Task: estimate the r2SCAN meta-GGA result for AlIn2P2As (Cm, #8).
Answer: computed smallest direct gap 1.392 eV